Computed values

PdSn intermetallic (space group P6_3/mmc, hexagonal), (10-10) slab, slab thickness = 10.6 Å
functional: HISS
E_vac − EF: 4.48 eV

Ti4NbGa3 intermetallic (space group I4/mmm, tetragonal), (1 0 0) slab, slab thickness = 10.9 Å
functional: r2SCAN meta-GGA
specific surface energy: 1.94 J/m^2